Computed values

* CaNi2O4 [P2/c]: r²SCAN+U rms displacement along one axis at 0 K (Ca) 0.047 Å, rms displacement along one axis at 0 K (Ni) 0.035 Å, rms displacement along one axis at 0 K (O) 0.054 Å
* Rb3SbS3 [P213]: r²SCAN+rVV10 rms displacement along one axis at 0 K (Rb) 0.057 Å, rms displacement along one axis at 0 K (Sb) 0.047 Å, rms displacement along one axis at 0 K (S) 0.064 Å
* CaAl2Ge2O8 [P-3]: DFT (r2SCAN) rms displacement along one axis at 0 K (Ca) 0.049 Å, rms displacement along one axis at 0 K (Al) 0.044 Å, rms displacement along one axis at 0 K (Ge) 0.036 Å, rms displacement along one axis at 0 K (O) 0.060 Å
* Mg2TaN3 [Cmc21]: DFT (r2SCAN) rms displacement along one axis at 0 K (Mg) 0.051 Å, rms displacement along one axis at 0 K (Ta) 0.027 Å, rms displacement along one axis at 0 K (N) 0.053 Å
* Y2Ni2In [Cmmm]: DFT (r2SCAN) rms displacement along one axis at 0 K (Y) 0.040 Å, rms displacement along one axis at 0 K (Ni) 0.047 Å, rms displacement along one axis at 0 K (In) 0.041 Å
* ordered Ba0.25Ca0.75Se [P63/mmc]: r²SCAN+rVV10 rms displacement along one axis at 0 K (Ba) 0.038 Å, rms displacement along one axis at 0 K (Ca) 0.052 Å, rms displacement along one axis at 0 K (Se) 0.044 Å
* wurtzite MgSe [P63mc]: r²SCAN+rVV10 rms displacement along one axis at 0 K (Mg) 0.061 Å, rms displacement along one axis at 0 K (Se) 0.047 Å
* Nb4VS8 [P63/mmc]: DFT (r2SCAN) rms displacement along one axis at 0 K (Nb) 0.033 Å, rms displacement along one axis at 0 K (V) 0.041 Å, rms displacement along one axis at 0 K (S) 0.045 Å
* Cu3VO6 [Cmc21]: DFT (r2SCAN) rms displacement along one axis at 0 K (Cu) 0.046 Å, rms displacement along one axis at 0 K (V) 0.040 Å, rms displacement along one axis at 0 K (O) 0.062 Å
* AgSbP2S6 [P-1]: r²SCAN+rVV10 rms displacement along one axis at 0 K (Ag) 0.062 Å, rms displacement along one axis at 0 K (Sb) 0.045 Å, rms displacement along one axis at 0 K (P) 0.048 Å, rms displacement along one axis at 0 K (S) 0.057 Å
* Ag2Bi2Al2S3Cl8 [P-62c]: r²SCAN+rVV10 rms displacement along one axis at 0 K (Ag) 0.055 Å, rms displacement along one axis at 0 K (Bi) 0.041 Å, rms displacement along one axis at 0 K (Al) 0.058 Å, rms displacement along one axis at 0 K (S) 0.054 Å, rms displacement along one axis at 0 K (Cl) 0.071 Å
* Rb3Ta(O2)4 (rubidium tetraperoxotantalate) [I-42m]: DFT (r2SCAN) rms displacement along one axis at 0 K (Rb) 0.055 Å, rms displacement along one axis at 0 K (Ta) 0.033 Å, rms displacement along one axis at 0 K (O) 0.068 Å
* SrRhRuO6 [P312]: DFT (r2SCAN) rms displacement along one axis at 0 K (Sr) 0.043 Å, rms displacement along one axis at 0 K (Rh) 0.033 Å, rms displacement along one axis at 0 K (Ru) 0.033 Å, rms displacement along one axis at 0 K (O) 0.058 Å
* Ag2MgMnO4 [P2/m]: r²SCAN+U rms displacement along one axis at 0 K (Ag) 0.039 Å, rms displacement along one axis at 0 K (Mg) 0.048 Å, rms displacement along one axis at 0 K (Mn) 0.035 Å, rms displacement along one axis at 0 K (O) 0.051 Å
* BiNiB3O7 [Aem2]: r²SCAN+U rms displacement along one axis at 0 K (Bi) 0.030 Å, rms displacement along one axis at 0 K (Ni) 0.037 Å, rms displacement along one axis at 0 K (B) 0.049 Å, rms displacement along one axis at 0 K (O) 0.049 Å
* Zr4NbC5 [I4/mmm]: DFT (r2SCAN) rms displacement along one axis at 0 K (Zr) 0.030 Å, rms displacement along one axis at 0 K (Nb) 0.035 Å, rms displacement along one axis at 0 K (C) 0.052 Å
* Ba2GeS4 [Pnma]: r²SCAN+rVV10 rms displacement along one axis at 0 K (Ba) 0.045 Å, rms displacement along one axis at 0 K (Ge) 0.041 Å, rms displacement along one axis at 0 K (S) 0.061 Å
* Na2Mg2RuH8 [Pbam]: DFT (r2SCAN) rms displacement along one axis at 0 K (Na) 0.074 Å, rms displacement along one axis at 0 K (Mg) 0.058 Å, rms displacement along one axis at 0 K (Ru) 0.037 Å, rms displacement along one axis at 0 K (H) 0.149 Å
* ZnFeSi2O6 [C2/c]: r²SCAN+U rms displacement along one axis at 0 K (Zn) 0.044 Å, rms displacement along one axis at 0 K (Fe) 0.043 Å, rms displacement along one axis at 0 K (Si) 0.041 Å, rms displacement along one axis at 0 K (O) 0.056 Å
* β-magnesium sulfate: DFT (r2SCAN) rms displacement along one axis at 0 K (Mg) 0.057 Å, rms displacement along one axis at 0 K (S) 0.040 Å, rms displacement along one axis at 0 K (O) 0.058 Å
* AgAlSe2 (silver aluminum selenide) [P-4m2]: r²SCAN+rVV10 rms displacement along one axis at 0 K (Ag) 0.057 Å, rms displacement along one axis at 0 K (Al) 0.054 Å, rms displacement along one axis at 0 K (Se) 0.046 Å
* NiGa2Cl8 [C2/c]: r²SCAN+U+rVV10 rms displacement along one axis at 0 K (Ni) 0.050 Å, rms displacement along one axis at 0 K (Ga) 0.049 Å, rms displacement along one axis at 0 K (Cl) 0.063 Å
* trirutile zinc tantalate: DFT (r2SCAN) rms displacement along one axis at 0 K (Zn) 0.044 Å, rms displacement along one axis at 0 K (Ta) 0.030 Å, rms displacement along one axis at 0 K (O) 0.054 Å
* IrPSe [Pca21]: DFT (r2SCAN) rms displacement along one axis at 0 K (Ir) 0.025 Å, rms displacement along one axis at 0 K (P) 0.040 Å, rms displacement along one axis at 0 K (Se) 0.033 Å